DFT results

According to GGA-PBE, lacunar spinel V4AlS8 [F-43m] (shear strain of +1.12% between the [001] and [110] directions) has a ⟨dNN⟩ of 2.291 Å, a shortest center-to-vertex distance in the S coordination polyhedron of 2.273 Å and a first-shell S bond distance (max.) of 2.548 Å.
At the GGA-PBE level, magnesium zinc oxide (MgZn2O3) [P3m1] (ε_biax = +1.5% in the (0001) plane) shows a conduction-band effective mass of 0.21 m_e.